[HSE06] (001)-oriented VOF surface (No. 92), 4.6 Å thick film: surface energy σ = 1.62 J/m2
[r2SCAN+rVV10] (110)-oriented CoPt2Ni surface (No. 25), 6.5 Å thick film (remark: doubtful: it includes the strain energy of another functional's geometry): surface energy σ = 2.11 J/m2
[SG4] (100)-oriented NbW4Mo surface (No. 12), 15.5 Å thick film (remark: doubtful: it includes the strain energy of another functional's geometry): surface energy σ = 3.85 J/m2
[HSE06] (100)-oriented Ti4Nb2CN5 surface (No. 12), 13.6 Å thick film (remark: doubtful: it includes the strain energy of another functional's geometry): surface energy σ = 2.66 J/m2
[PET-OMat-S (machine-learned potential)] (10-11)-oriented Ca5Pb3 surface (No. 193), 13.0 Å thick film: surface energy σ = 0.50 J/m2
[optB88-vdW] (010)-oriented Ca2Cu2Ga surface (No. 15), 11.1 Å thick film (remark: doubtful: it includes the strain energy of another functional's geometry): surface energy σ = 1.19 J/m2
[LDA (VWN)] (110)-oriented MgIrAgIn surface (No. 216), 9.1 Å thick film (remark: doubtful: it includes the strain energy of another functional's geometry): surface energy σ = 1.26 J/m2
[HISS] Hf2N2O (P21/m), (010) surface, 6.8 Å film (remark: doubtful: it includes the strain energy of another functional's geometry): surface energy σ = 1.73 J/m2
[r²SCAN] (11-20)-oriented HfPdNiAl surface (No. 187), 8.3 Å thick film: surface energy σ = 2.04 J/m2
[HSE06] (100)-oriented Ag2Cu surface (No. 129), 9.9 Å thick film (remark: doubtful: it includes the strain energy of another functional's geometry): surface energy σ = 1.00 J/m2
[PET-OMat-S (machine-learned potential)] CoCu3Al5 (I-4m2), (100) surface, 8.0 Å film: surface energy σ = 0.57 J/m2
[GGA-PBEsol] (110)-oriented Sc2NbZn surface (No. 123), 6.5 Å thick film: surface energy σ = 1.35 J/m2